Calculations on Ba6Ge14O54OsSi9 in Pm with DFT (r2SCAN) yield a formation energy from the elements of -2.41 eV/atom.
Calculations on a (010)-oriented surface of BeS3Zn2 in Cc with r2SCAN+rVV10 yield an ionization potential (IP) of 6.50 eV.
With DFT (r2SCAN), we obtain for O7SrTi3 in Cmce a calculated smallest valence-to-conduction band separation at the same k-point of 2.44 eV.
With DFT (r2SCAN), we obtain for Ir2Nd2O7 in Cmc21 a formation energy from the elements of -2.04 eV/atom.
With hybrid DFT (HSE06), we obtain for Al6Mg4OS12 in I-43m a calculated E_g of 2.78 eV.
With r2SCAN+rVV10, we obtain for AgBa2Li3Te4 in P-3m1 a volume per atom of 30.9 A^3/atom.
With r2SCAN+rVV10, we obtain for AsGaO8Si2 in P32 a modulus of rigidity of 30 GPa and a Young's modulus of 74 GPa.
Calculations on IRbSn12Te12 in R-3 with r2SCAN+rVV10 yield a volume per atom of 33.2 A^3/atom.
Calculations on Bi2OPr4 in I4/mmm with r2SCAN+rVV10 yield a formation energy from the elements of -1.52 eV/atom.
With hybrid DFT (HSE06), we obtain for B3C3Y in P6322 a ρ of 3.28 g/cm3.
With DFT (r2SCAN), we obtain for a (100)-oriented surface of CsNb2O16Sc3W2 in P2/c an ionization potential (semilocal DFT) of 3.41 eV and a χ (semilocal DFT) of -0.39 eV.
With DFT (r2SCAN), we obtain for a (103)-oriented surface of Ba2F5LaS in P4/nmm an E_surf of 0.46 J/m².
Calculations on CGa3Nb2Zr3 in P63/mcm with DFT (r2SCAN) yield a volume per atom of 17.0 A^3/atom.
Calculations on Ta4Pt4C3 in P-3m1 (no spin) with DFT (r2SCAN) yield a ρ of 17.03 g/cm3, a cohesive energy E_c of 7.47 eV/atom and a DOS at the Fermi level of 0.714 per eV per atom.
With DFT (r2SCAN), we obtain for Sr2PdAu in Amm2 a formation energy from the elements of -0.73 eV/atom.
With DFT (r2SCAN), we obtain for In2O2Sc in R-3m a volume per atom of 17.1 A^3/atom.
Calculations on AlGeIr3Zr2 in R3m with DFT (PBEsol) yield a modulus of rigidity of 85 GPa and a Young's modulus of 223 GPa.
With r2SCAN+U+rVV10, we obtain for MgV2F12 in R-3 a modulus of rigidity of 18 GPa and a Young's modulus of 43 GPa.
Calculations on the (0001) surface of Zr3Au2C2 in R-3m with DFT (r2SCAN) yield a r2SCAN-calculated energy of nondissociative adsorption of H2O of -0.26 eV.
With the study of adsorption in HSE06+D4 (starting from r2SCAN's structures), we obtain for a (100)-oriented surface of AsCs8Mo3O16 in P-1 a H* adsorption energy ΔE_ads (hybrid DFT, HSE06+D4) of -2.68 eV.
With hybrid DFT (HSE06), we obtain for Hf3GeO8 in P-43m a calculated E_g of 6.10 eV.
With DFT (r2SCAN), we obtain for RbZnGaSb2O8 in P42/m a K_0 of 127 GPa.
With DFT (r2SCAN), we obtain for the (0001) surface of Co3Ir in P63/mmc (slab: large) a ΔE_O* (r2SCAN) of -0.13 eV.
Calculations on TiVCN in R3m with DFT (r2SCAN) yield a maximum local magnetic moment of 0.58 μB, a saturation magnetic polarisation J_s of 0.00 T, a magnitude of the spin polarisation P at the Fermi energy of 0.00 % and a magnetic energy difference ΔE = E_other − E_FM (lowest-energy other order) of -10 meV per magnetic atom.
With vdW-DF-cx, we obtain for Bi3Cu2I2 in R-3m a volume per atom of 30.7 A^3/atom.
Calculations on O7V2Y2 in Fd-3m with DFT (r2SCAN) yield a formation energy from the elements of -3.25 eV/atom.
Calculations on AlCoW8 in Cmmm with DFT (r2SCAN) yield a formation energy from the elements of 0.01 eV/atom.
Calculations on Cl4Li2Mg in Imma with r2SCAN+rVV10 yield a ρ of 2.16 g/cm3, an energy relative to the most stable decomposition products of -1 meV/atom and a cohesive energy E_c of 3.64 eV/atom.
Calculations on P10Y2Zr7 in C2/m with a learned potential, on a structure that the potential relaxed and DFT didn't yield a V_MLIP (MLIP-relaxed geometry, not DFT-relaxed) of 19.75 A^3/atom, a MLIP formation energy (MLIP-relaxed structure, no DFT relaxation) of -1.436 eV/atom and a MLIP energy above competing phases (MLIP-relaxed structure, no DFT relaxation) of 91 meV/atom.
Calculations on HfO6Sr2Zr in P21/c with DFT (r2SCAN) yield a volume per atom of 13.8 A^3/atom.
Calculations on Ge6Tc7Zr4 in Im-3m with DFT (r2SCAN) yield a net magnetization of 0.00 μ_B/atom.
Calculations on the (111) surface of NiCuP6 in Pn-3 (no spin) with DFT (r2SCAN) yield an E_surf of 0.82 J/m².